[DFT-PBEsol] CdZnLi8N4 (P2/m): B0 = 68 GPa